DFT results

Crystal; Symmetry; System; Functional; Remark; Result
Cs2K2OAt2; I4/mmm; -; DFT-r2SCAN; -; "lowest zone-center optical phonon frequency (negative if imaginary) 27.07 1/cm; ε∞ (isotropic average) 3.087; n_avg (long-wavelength limit, mean over directions) 1.757"
CGa4Cl6O; R3m; -; SevenNet-0+D3(BJ) (machine-learned potential); -; lowest zone-center optical phonon frequency (negative if imaginary) -64.49 1/cm
intermetallic TiPtAg; I4mm; on the lattice of TiNiAg; PET-OMat-S (machine-learned potential); -; lowest zone-center optical phonon frequency (negative if imaginary) 156.1 1/cm
AlB2-type BaGa2; P6/mmm; -; DFT-r2SCAN; -; lowest zone-center optical phonon frequency (negative if imaginary) 80.27 1/cm
Sr2SnPbSi; Pm; +1.2% biaxial strain in the (010) plane; DFT-PBEsol; -; lowest zone-center optical phonon frequency (negative if imaginary) 50.03 1/cm
EuC2 (europium dicarbide); I4/mmm; -; HSE12; -; lowest zone-center optical phonon frequency (negative if imaginary) 181.8 1/cm
BaAsF; Cmcm; -; HSEsol+SOC; -; lowest zone-center optical phonon frequency (negative if imaginary) 75.17 1/cm
Sc2Si (scandium silicide); P-3m1; -; rVV10; -; lowest zone-center optical phonon frequency (negative if imaginary) 172.2 1/cm
Pb3Ge11 (lead germanide); R3m; -; DFT-PBEsol; "metallic, and in good metals electrons carry most of the heat; the lattice part leaves out scattering by electrons, so may be too high"; "lowest zone-center optical phonon frequency (negative if imaginary) 21.61 1/cm; average lattice thermal conductivity at 300 K 5.398 W m-1 K-1; in-plane (⊥ c) lattice thermal conductivity at 300 K 6.745 W m-1 K-1; mean κ_lat of the monoisotopic crystal at T = 300 K 5.670 W m-1 K-1"
GaGeTe (gallium germanium telluride); C2/m; +2.25% uniaxial strain along [100]; BEEF-vdW; doubtful: differences from other cells or methods may come from unequal k-meshes, smearings or other settings; lowest zone-center optical phonon frequency (negative if imaginary) 33.62 1/cm
CuNb2S5O; P1; -; DFT-r2SCAN; -; lowest zone-center optical phonon frequency (negative if imaginary) 89.73 1/cm
Zr3TiSi4 (zirconium titanium silicide); Pm; -; MACE-MPA-0 (machine-learned potential); -; lowest zone-center optical phonon frequency (negative if imaginary) 127.6 1/cm